{"formula": "amorphous InGaZnO4 quenched at 270 K/ps", "case": "O atom (neighbours Ga at 1.83 Å (which has 4 O), In at 2.15 Å (4 O), In at 2.22 Å (6 O), In at 2.31 Å (5 O); 2.43 Å from the defect) at an O vacancy (charge +1; the missing O was bonded to 2 In, 1 Ga and 1 Zn; nearest metals In at 1.9 Å, Zn at 2.3 Å, In at 2.8 Å, Ga at 3.3 Å and Ga at 3.4 Å)", "xc": "LAK on r2SCAN geometries", "remark": "not checked against measurements; a learned potential made the glass; it may ionize in a larger cell; this form is never the stable one in HSE06", "contact hyperfine parameter for O-17 [MHz]": -92.0, "smallest-magnitude ¹⁷O A-tensor principal component [MHz]": -79.0, "¹⁷O HFC tensor principal value of intermediate magnitude [MHz]": -80.0, "¹⁷O hyperfine principal value (largest in magnitude) [MHz]": -118}